Simulation summary

According to r²SCAN+rVV10, titanium diselenide (space group R-3m) has an E_exfol of 19.0 meV Å⁻², an energy cost per atom of exfoliating a layer of 69 meV/atom, an exfoliation energy relative to a lower-energy bulk stacking of 21.8 meV Å⁻², a monolayer density of states at the Fermi level of 0.21 per eV per atom and a single-layer band overlap of 0.24 eV.
According to r²SCAN+rVV10, Sr6IrPd (space group C2/m) has an E_exfol of 40.6 meV Å⁻², an energy cost per atom of exfoliating a layer of 266 meV/atom, a monolayer density of states at the Fermi level of 0.32 per eV per atom, a work function W of the 2D sheet of 2.48 eV and a layer thickness d (between outermost atomic centres) of 3.91 angstrom.
At the r²SCAN+rVV10 level, CuC6N2H4SCl (space group Ima2) shows an E_exfol of 26.8 meV Å⁻², an energy cost per atom of exfoliating a layer of 40 meV/atom, a ΔV_vac across the monolayer of 3.35 eV and a layer thickness d (between outermost atomic centres) of 6.19 angstrom.
At the r²SCAN+rVV10 level, Ta2PdSe2S4 (space group C2/m) shows an E_exfol of 22.5 meV Å⁻², an energy cost per atom of exfoliating a layer of 77 meV/atom, a monolayer density of states at the Fermi level of 0.16 per eV per atom, a single-layer band overlap of 0.42 eV and a work function W of the 2D sheet of 5.39 eV.
According to r²SCAN+rVV10, AcI2F (space group R3m) has an E_exfol of 11.7 meV Å⁻², an energy cost per atom of exfoliating a layer of 50 meV/atom, an ionization potential of the 2D sheet of 6.98 eV and an electron affinity EEA of the free-standing monolayer of 3.11 eV.
According to r²SCAN+rVV10, FeNbTe2 (space group Pmna) has an E_exfol of 24.1 meV Å⁻², an energy cost per atom of exfoliating a layer of 77 meV/atom, a monolayer density of states at the Fermi level of 0.43 per eV per atom, a work function W of the 2D sheet of 4.55 eV and a monolayer total magnetic moment of 2.1 μB per formula unit.
At the r²SCAN+rVV10 level, calcium metaborate tetrahydrate (space group P-1) shows an E_exfol of 53.1 meV Å⁻², an energy cost per atom of exfoliating a layer of 65 meV/atom, an exfoliation energy without layer relaxation of 69.4 meV Å⁻² and an ionization potential of the 2D sheet of 6.61 eV.
According to r²SCAN+rVV10, AlPoI (space group P21/c) has an E_exfol of 13.7 meV Å⁻², an energy cost per atom of exfoliating a layer of 70 meV/atom, an ionization potential of the 2D sheet of 6.08 eV and an electron affinity EEA of the free-standing monolayer of 3.17 eV.
According to r²SCAN+rVV10, AsTeAt (space group P3m1) has an E_exfol of 19.2 meV Å⁻², an energy cost per atom of exfoliating a layer of 93 meV/atom and a ΔV_vac across the monolayer of 0.20 eV.
According to r²SCAN+rVV10, BaCaPdAl (space group R3m) has an E_exfol of 39.4 meV Å⁻², an energy cost per atom of exfoliating a layer of 160 meV/atom, an exfoliation energy relative to a lower-energy bulk stacking of 39.9 meV Å⁻², a monolayer density of states at the Fermi level of 0.80 per eV per atom and a ΔV_vac across the monolayer of 0.19 eV.
According to r²SCAN+rVV10, tantalum disulfide (space group R-3m) has an E_exfol of 22.2 meV Å⁻², an energy cost per atom of exfoliating a layer of 73 meV/atom, an exfoliation energy relative to a lower-energy bulk stacking of 23.0 meV Å⁻², a monolayer density of states at the Fermi level of 0.48 per eV per atom and a work function W of the 2D sheet of 5.16 eV.
At the r²SCAN+rVV10 level, Ni5GeS2 (space group I4/mmm) shows an E_exfol of 30.1 meV Å⁻², an energy cost per atom of exfoliating a layer of 47 meV/atom, a monolayer density of states at the Fermi level of 0.39 per eV per atom, a work function W of the 2D sheet of 5.30 eV and a layer thickness d (between outermost atomic centres) of 6.12 angstrom.
At the r²SCAN+rVV10 level, Pt2RhS6 (space group C2/m) shows an E_exfol of 29.1 meV Å⁻², an energy cost per atom of exfoliating a layer of 104 meV/atom, an exfoliation energy relative to a lower-energy bulk stacking of 39.8 meV Å⁻² and a monolayer density of states at the Fermi level of 0.60 per eV per atom.
According to r²SCAN+rVV10, barium triflate (space group C2/c) has an E_exfol of 9.4 meV Å⁻², an energy cost per atom of exfoliating a layer of 13 meV/atom, an ionization potential of the 2D sheet of 8.10 eV, an electron affinity EEA of the free-standing monolayer of 0.84 eV and a layer thickness d (between outermost atomic centres) of 8.71 angstrom.
According to r²SCAN+rVV10, CrTi2Se6 (space group C2/m) has an E_exfol of 19.2 meV Å⁻², an energy cost per atom of exfoliating a layer of 68 meV/atom, an exfoliation energy relative to a lower-energy bulk stacking of 21.4 meV Å⁻², a monolayer density of states at the Fermi level of 0.16 per eV per atom and a work function W of the 2D sheet of 5.93 eV.
At the r²SCAN+rVV10 level, vanadium ditelluride (space group P63/mmc) shows an E_exfol of 20.4 meV Å⁻², an energy cost per atom of exfoliating a layer of 79 meV/atom and an ionization potential of the 2D sheet of 5.32 eV.